Calculated properties

According to DFT-r2SCAN, a freestanding 4.97-nm-thick (0001)-oriented thin film of Os (space group P63/mmc, No. 194) (23 ML thick) (remark: not checked against measurements) has an energy ΔE above the bulk crystalline phase (T = 0 K) of 0.113 eV/atom and a (E − E_bulk)/A at 0 K (A the nominal surface area) of 3.19 J/m².
At the ωB97M-V//ωB97X-D3(BJ) level, the gas-phase dissociation LaH2(OH)⁺ (rearranged) → LaH2 + OH⁺ (remark: not checked against measurements) shows an energy of dissociation at 0 K of 12.26 eV.
At the HSE06 on r²SCAN geometries level, an H atom (neighbours Ga at 1.60 Å (which has 3 O), In at 1.94 Å (4 O); nearest O at 2.58 and 2.74 Å) at an O vacancy holding one H (charge +1; as H on metal; the missing O was bonded to 2 In and 1 Ga; nearest metals Ga at 1.7 Å, In at 2.1 Å, In at 2.8 Å, Ga at 3.1 Å and Ga at 3.2 Å) in amorphous oxide of In and Ga in the atomic ratio 1:1 (remark: such values missed their lab check, which had only other elements; a learned potential made the glass) shows a ²H quadrupole coupling C_Q (eQV_zz/h) of 0.084 MHz and an EFG asymmetry parameter η of 0.22.
According to HSE06-D3//r²SCAN+rVV10, RuCp2 adsorbed on bare β-Ga2O3(010) (molecular adsorption, coverage 0.73 nm⁻²) (remark: not checked against measurements; the surface is metastable, as it has a lower form) has an E_slab+ads − E_slab − E_ads,free of -1.23 eV.
At the HSE06 on r²SCAN geometries level, an H atom (neighbours Zn at 1.75 Å (which has 3 O), Zn at 1.87 Å (4 O), In at 2.24 Å (3 O); nearest O at 2.48 and 2.60 Å) at an O vacancy holding one H (charge 0; as H on metal; the missing O was bonded to 2 In and 2 Zn; nearest metals Zn at 1.9 Å, Zn at 2.1 Å, In at 2.1 Å, In at 2.3 Å and In at 3.7 Å) in amorphous In-Ga-Zn oxide (In:Ga:Zn = 5:1:6) (remark: a learned potential made the glass; this form is never the stable one in HSE06) shows a l = 0 component of the spin population in the atom's PAW augmentation sphere of 0.084 electrons.
At the B3LYP-D4/C-PCM level, the aqueous cleavage of the Si-H bond of Si(GeH3)3-H (a cluster model of SiGe) by F⁻ (3 further explicit waters, etchant at 1 mol/L, associative path) (remark: this method missed its lab check) shows a ΔG(lower → upper point) at T = 25 °C using the barrier-determining pair from ωB97M-V of 134.5 kJ mol⁻¹.
According to rev-vdW-DF2, SiCl2(CH3)2/Cu(111) (remark: this method missed its lab check) has a chemisorption or physisorption energy (negative if bound) of -0.42 eV and a formation energy relative to CH4(g), SiH4(g), HCl(g) and H2(g) of -1.85 eV.
At the DFT-r2SCAN level, H-decorated O vacancy near the interface of amorphous HfO2 on amorphous InGaZn4O7 (0.9 Å into the a-InGaZn4O7 from interface 2) (remark: one site in one model; the passivant doesn't stay bonded at the defect; a nearby site is lower; a lower state of another sort isn't counted; includes a wider rearrangement of the stack; not checked against measurements) shows a passivation reaction energy referenced to H2 molecules, with the Fermi level at mid-gap of amorphous InGaZn4O7 (negative = exothermic) of -2.62 eV.
At the r²SCAN+rVV10 level, Nb_Ga at the 180° (21-30) domain wall in wurtzite GaN (kinked IDB*, kink spacing 2½ cells, migrating by kink motion, charge state +2, one defect per 87 Å² of wall) (remark: not checked against measurements; uncorrected for its images' field, which can attract the wall) shows a binding energy of the defect to the domain wall, positive for attraction of 0.202 eV and a magnitude of ΔE between the domains on either side of the wall of 0.000 eV.
According to r²SCAN-D4//PBE0-D3(BJ), the gas-phase reaction SnCpCl3 → SnCpCl2 + Cl has a BDE at 298 K of 337.8 kJ mol⁻¹.
At the rev-vdW-DF2//r²SCAN+rVV10 level, the etch step (*Si)3SiF + CF2(g) → (*Si)2SiF-CF2-*Si (CF2 inserting into the Si-Si back bond) on Si(111) with one F on each top Si atom (1.15 nm² surface cell) (remark: not checked against measurements) shows a pre-reaction adsorption energy, negative for a bound state of -0.13 eV and a reaction energy ΔE_r from the isolated reactants to the product of -0.99 eV.
At the ωB97M-V//ωB97X-D3(BJ) level, gaseous Rh(C2H4)(CO)⁻ (anion of: carbonyl(ethylene)rhodium) shows a ground-state multiplicity of 1.
According to PBE0-D3(BJ)/SMD//B3LYP-D4, the aqueous reaction HF + Si(OH)(OSiH3)(NHSiH3)2 → SiH3(NH2) + SiF(OH)(OSiH3)(NHSiH3) (undissociated molecules at 1 mol/L in pure water, no explicit solvent) (remark: checked against only a few measurements; the continuum hydrates HF too weakly) has a Δ_rG(25 °C) of -64.3 kJ mol⁻¹.
At the ωB97M-V without VV10//ωB97X-D3(BJ) level, gaseous Rh(PF3) (name: (trifluorophosphine)rhodium) (remark: not checked against measurements) shows an orientationally averaged static electronic polarizability of 8.91 Å3.
At the DFT-r2SCAN level, an In atom (bonded to 6 O; to 5 O without the defect; 2.90 Å from the defect) at interstitial H (charge +1; as a hydroxyl; nearest metals Zn at 2.4 Å, In at 2.8 Å, Zn at 2.8 Å, Zn at 2.8 Å and In at 2.9 Å) in amorphous In-Zn oxide (In:Zn = 1:5) (remark: such values missed their lab check, which had only other elements; a learned potential made the glass; includes a lasting rearrangement of the glass) shows a ¹¹⁵In quadrupole coupling C_Q (eQV_zz/h) of -267 MHz and an EFG asymmetry parameter η of 0.55.
According to HSE06 on r²SCAN geometries, Ti on B's site at the intrinsic stacking fault on (111) in BN (space group F-43m) (charge +1) (remark: not checked against measurements) has a dopant segregation energy at the site closest to the fault plane, taken from the side of the polar fault with the lower dopant energy, negative values meaning segregation is favored of -0.453 eV.
According to B3LYP-D4/C-PCM with no outer waters, the Ir(OH)6²⁻ ion in water solution (octahedral, spin multiplicity 2) has a bond distance d(O–H) for the H with the most positive atomic charge of 0.970 Å, a zero-point energy of 208.0 kJ mol⁻¹, a harmonic vibrational wavenumber of the in-phase Ir–ligand stretch of 589 cm-1 and a number of atoms directly bonded to the iridium atom of 6.
According to CCSD(T)//ωB97X-D3(BJ), gaseous B(iPr)Cl2 (name: dichloro(isopropyl)borane) has a vertical ionization energy of 10.98 eV and an adiabatic ionization energy (AIE) of 10.01 eV.
According to ωB97M-V/SMD//B3LYP-D4, H3PO4-induced splitting of Zr(OH)3-OZr(OH)3 (ZrO2 model cluster) at its Zr–O bond under aqueous conditions (3 addl. explicit H2O, 1 M etchant, alt. path (not lowest found), ligand association at the metal first) (remark: this method missed its lab check; rough, as a constrained structure stands in for a saddle; the metal has fewer neighbors than in many solids, so may react far more easily than its film; the metal may hold too few waters; ωB97M-V's barriers on metals are below measured ones; forms with a further bridge, which can be much lower, were left out) has an activation free energy at 25 °C (largest rise from the reactants or any earlier minimum) of 75.4 kJ mol⁻¹.
At the HISS level, a regular Hf-O bond near the interface of amorphous HfO2 on monolayer WSe2 (2.4 Å into the amorphous HfO2 from interface 1, total charge 0, reaction: Hf-O + H2O → Hf-OH + H-O) (remark: one path at one site in one model; not checked against measurements) shows an E_IS − E(site⁰) − E(H2O, gas) of -0.44 eV and a transition-state energy relative to the isolated neutral site and gas-phase H2O of 0.63 eV.
According to r²SCAN+rVV10//rev-vdW-DF2, the decomposition of surface-bound CCCHO to surface-bound CHCC and oxygen adatom on Mo(111) (remark: the same calculation in rev-vdW-DF2 missed its lab check) has an E_a from the adsorbed reactant of 0.55 eV.
According to DFT-HSE06, Ge at the C position in 4H-SiC (space group P63mc, No. 186) (site 2b, first coordination shell 4 × Si, average site–Si distance 1.88 Å) has a zero-phonon transition energy for electron capture by the q = +1 defect of 2.74 eV, an E_rel (e⁻ capture at q = +1) of 0.32 eV, an average vibrational quantum for electron capture by a centre of charge +1 of 86 meV, a lower bound on the electron–phonon coupling strength (Huang–Rhys S) for electron capture at defect charge +1 of 3.8, a classical barrier height E_b for radiationless electron capture at defect charge +1 of 4.51 eV and an emission maximum assuming radiative electron capture by a center of charge +1 of 2.42 eV.
At the DFT-PBEsol level, a (111)-oriented SrTiO3/LaAlO3 perovskite superlattice (1/1 cation-plane sequence, zero-stress I-4 structure, pseudocubic axis convention a ≤ b ≤ c) (remark: the same calculation in PBEsol on the r2SCAN+rVV10 structure missed its lab check; its symmetry isn't settled) shows an optical dielectric constant along the a axis of 5.18, an electronic dielectric constant ε_∞ along b of 5.18 and an optical-frequency dielectric constant for E ∥ c of 5.30.
At the r²SCAN-D4/SMD//B3LYP-D4 level, Si-O bond breaking by H2O in the water-solvated SiF3-OSi(OH)2F cluster model of SiO2 (3 additional explicit water molecules, pure water, associative mechanism) (remark: this method missed its lab check) shows a Gibbs free energy of the fourth transition state (Si-O bond cleavage) relative to the separated reactants at 25 °C of 15.4 kJ mol⁻¹ and a ΔG of the product complex vs. separated reactants (25 °C) of 1.8 kJ mol⁻¹.